CuBiF4 (space group R-3m) | LDA | formation energy from the elements: -1.8 eV/atom
InGaSeTe (space group P-6m2) | MACE-MPA-0+D3(BJ) (machine-learned potential) | formation energy from the elements: -0.4 eV/atom
InP (space group P6<sub>3</sub>/mmc, #194) | revTPSS | formation energy from the elements: 0.0 eV/atom; vs experimental value: InP (F-43m): formation enthalpy -88.7 kJ/mol, or -0.46 eV/atom (298 K)
Mg<sub>2</sub>GeSiO<sub>6</sub> (space group Cc, #9) | MS2 (remark: doubtful: it includes the strain energy of another functional's geometry) | formation energy from the elements: -2.5 eV/atom
AuAg2Sn (space group P-6m2) | PBEsol | formation energy from the elements: 0.1 eV/atom
ordered In<sub>0.75</sub>Ga<sub>0.25</sub>Se (space group I-42m, #121) | PBEsol | formation energy from the elements: -0.4 eV/atom
ordered CdS<sub>0.8</sub>Se<sub>0.2</sub> (space group I4/mmm, #139) | SevenNet-0 (machine-learned potential) | formation energy from the elements: -0.5 eV/atom
MoVC<sub>2</sub> (space group P-3m1, #164) | PBE | formation energy from the elements: -0.1 eV/atom
CoBi<sub>2</sub>SnO<sub>6</sub> (space group R3, #146) | PBE (remark: doubtful: it includes the strain energy of another functional's geometry) | formation energy from the elements: -1.2 eV/atom
ordered FeAs<sub>0.5</sub>Sb<sub>0.5</sub> (space group Amm2, #38) | PET-OMat-S (machine-learned potential) | formation energy from the elements: 0.0 eV/atom
ZrSbS<sub>2</sub> (space group Pmm2, #25) | r2SCAN (remark: doubtful: it includes the strain energy of another functional's geometry) | formation energy from the elements: -0.9 eV/atom
HfPtS<sub>4</sub> (space group P2/m, #10) | rev-vdW-DF2 (remark: doubtful: it includes the strain energy of another functional's geometry) | formation energy from the elements: -1.1 eV/atom
NbPI (space group P-6m2, #187) | r2SCAN (remark: doubtful: it includes the strain energy of another functional's geometry) | formation energy from the elements: -0.2 eV/atom
ordered Sb<sub>2</sub>Se<sub>0.5</sub>Te<sub>2.5</sub> (space group R-3m, #166) | optB88-vdW | formation energy from the elements: -0.2 eV/atom
TlAlH<sub>4</sub> (space group I4/mcm, #140) | SevenNet-l3i5 (machine-learned potential) | formation energy from the elements: 0.1 eV/atom
2H-GaP | PBE+D3 | formation energy from the elements: -0.4 eV/atom; vs experimental value: GaP (sphalerite, F-43m): formation enthalpy -24.4 kcal/mol (298 K, dissociation pressure)
Cs<sub>3</sub>AuS (space group P6<sub>3</sub>/mmc, #194) | PBEsol | formation energy from the elements: -0.6 eV/atom
TaNbO5 (space group P2/m) | PBE (remark: doubtful: it includes the strain energy of another functional's geometry) | formation energy from the elements: -2.7 eV/atom
ordered Hg<sub>0.5</sub>Zn<sub>0.5</sub>Se (space group P6<sub>3</sub>mc, #186) | PBEsol | formation energy from the elements: -0.4 eV/atom
LaSb<sub>2</sub>As<sub>3</sub> (space group P-6m2, #187) | r2SCAN | formation energy from the elements: -0.4 eV/atom
HfW<sub>2</sub>TaSi<sub>4</sub> (space group Pm, #6) | LDA (remark: doubtful: it includes the strain energy of another functional's geometry) | formation energy from the elements: -0.3 eV/atom
BaSc2ZrO6 (space group R32) | PBE | formation energy from the elements: -3.2 eV/atom
Li<sub>2</sub>CoMn<sub>3</sub>O<sub>8</sub> (space group R-3m, #166) | PBE | formation energy from the elements: -1.8 eV/atom
GaGeSbTe<sub>4</sub> (space group I-4m2, #119) | revPBE (remark: doubtful: it includes the strain energy of another functional's geometry) | formation energy from the elements: 0.0 eV/atom